Simulation summary

RPBE ΔSCF on r²SCAN+rVV10 geometries run on Ru(0001)-p(2×2)-O (θ = 1/4, hcp sites), surface Ru atom (bonded to O and 9 Ru, and to O of the adsorbate; 1.1 Å below the adsorbate-free surface's top heavy atom) beside intact adsorbed Si(nPr)(OMe)3, coverage 0.57 per nm² (remark: its lab check passed, but had no case like this) finished: core-level Ru 3d5/2 binding energy (from the Fermi level, calibrated to one measured line) = 280.15 eV, core-level Ru 3d5/2 binding-energy shift (relative to the substrate's own line) = 0.15 eV
HSE06 ΔSCF on r²SCAN+rVV10 geometries run on Ge(100)-(2×1):H,OH with one of each on every dimer and all OH along the same edge of the row, Ru atom (in HO4Ru; bonded to 4 O) of reacted RuO4 (turned into HO4Ru (with H from the slab, on Ge)), coverage 0.78 per nm² (remark: its lab check passed, but had no case like this; its calibration, in a metal, may not carry over; other products may be lower; less sure, as electrons probably drifted into a level that the hole pulls down; less sure for a transition metal in a compound) finished: core-level Ru 3d5/2 binding energy (from the vacuum level of the adsorbate-free surface, calibrated to one measured line) = 287.71 eV